α-cristobalite SiO2(101) with 4.9 F per nm², recoil ejection of SiF from the surface, kick 25° from the outward normal at a random open azimuth to the group SiF as a whole, which has 3 Si-O bonds to the surface and whose Si lies 1.45 Å below the highest atom, 1.63 nm² cell at 0 K by PBEsol on r²SCAN geometries (remark: not checked against measurements) => single-point removal energy of neutral SiF with no geometry optimization 16.26 eV
Br-substituted a-HfO2 that started with 6.7 OH per nm², with 6.7 Br per nm² replacing OH, recoil ejection of HfBr3 from the surface, outward kick normal to the surface on all of HfBr3 including shared ligands, 2 Hf-O and 1 Br-Hf bonds to the surface, Hf 2.07 Å below the highest atom, A = 1.19 nm², T = 0 K by HSE06 on r²SCAN geometries (remark: not checked against measurements; a learned potential made the glass) => single-point removal energy of neutral HfBr3 with no geometry optimization 8.10 eV
Ge(100)-(2×1) surface with all dimers doubly occupied by Cl (one per dimer atom), recoil ejection of Cl from the surface, θ = 25° from the outward normal, φ random over open azimuths, highest atom Cl bound to the surface by 1 Cl-Ge bond, 1.28 nm² cell, T = 0 K by HSE06 on r²SCAN geometries (remark: the same calculation in r2SCAN missed its lab check on differences between elements' cohesive energies) => frozen-geometry removal energy E_rem of neutral Cl 3.50 eV
bare p(2×2) buckled-dimer (100) surface of silicon modified by adding 1.7 HF per square nanometer, recoil ejection of SiF from the surface, center-of-mass impulse on SiF along the outward normal, with its Si atom 1.50 Å below the highest atom and 3 Si-Si bonds to the substrate, cell area 1.18 nm², T = 0 K by r2SCAN (remark: this method missed its lab check on differences between elements' cohesive energies) => single-point removal energy of neutral SiF with no geometry optimization 6.26 eV
ruthenium (0001) (clean starting surface, added oxygen coverage 11.9 nm⁻²), recoil ejection of O from the surface, O knocked outward at 0° to the surface normal, no atom higher, 3 O-Ru bonds to the substrate, 0.76 nm² supercell at 0 K by r2SCAN (remark: this method missed its lab check on differences between elements' cohesive energies) => frozen-geometry removal energy E_rem of neutral O 5.06 eV
reconstructed amorphous InGaZnO4 with OH, recoil ejection of OH from the surface, recoil group: whole OH, direction: outward normal, O-Zn bonds to surface: 2, depth of group's O below highest atom: 0.61 Å, cell: 1.16 nm², temperature: 0 K by r²SCAN+rVV10 on r²SCAN geometries (remark: not checked against measurements; a learned potential made the glass) => single-point removal energy of neutral OH with no geometry optimization 4.98 eV
copper (111) (clean starting surface, added fluorine coverage 9.1 nm⁻²), recoil ejection of F from the surface, F knocked outward at 0° to the surface normal, no atom higher, 3 F-Cu bonds to the substrate, 0.66 nm² supercell at 0 K by r²SCAN+rVV10 on r²SCAN geometries (remark: the same calculation in r2SCAN missed its lab check on differences between elements' cohesive energies) => frozen-geometry removal energy E_rem of neutral F 3.86 eV
aluminum (111) (clean starting surface, added oxygen coverage 14.5 nm⁻²), recoil ejection of O from the surface, O knocked outward at 0° to the surface normal, no atom higher, 3 O-Al bonds to the substrate, 0.83 nm² supercell at 0 K by r2SCAN (remark: this method missed its lab check on differences between elements' cohesive energies) => frozen-geometry removal energy E_rem of neutral O 8.67 eV
fluorinated wurtzite ZnO(0001), with 5.6 bridging F per nm², recoil ejection of ZnF from the surface, kick along the outward normal to the group ZnF as a whole with ligands that it shared with its neighbours, which has 3 Zn-O, 1 Zn-F and 2 F-Zn bonds to the surface and whose Zn lies 1.10 Å below the highest atom, 1.08 nm² cell at 0 K by HSE06 on r²SCAN geometries (remark: not checked against measurements) => single-point removal energy of neutral ZnF with no geometry optimization 8.56 eV
initially bare cubic TaN(100), then modified (added F: 5.2 per nm²), recoil ejection of F from the surface, PKA: outermost F with 1 F–Ta bond to the surface, direction: outward normal, cell: 0.77 nm², temperature: 0 K by PBEsol on r²SCAN geometries (remark: not checked against measurements) => frozen-geometry removal energy E_rem of neutral F 6.18 eV
clean GaAs(110) surface after addition of 3.0 Cl/nm², recoil ejection of As from the surface, kick along the outward normal to the As atom, which has 2 As-Ga and 1 As-As bonds to the surface and lies 0.50 Å below the highest atom, 1.35 nm² cell at 0 K by r2SCAN (remark: not checked against measurements) => frozen-geometry removal energy E_rem of neutral As 5.10 eV